At the PET-MAD-S 1.6 (machine-learned potential) level, trigonal Hg3SSeTe (P3m1) (on the lattice of Cd3SSeTe) shows a lowest optical phonon frequency at Γ (imaginary shown as negative) of 15.90 cm-1.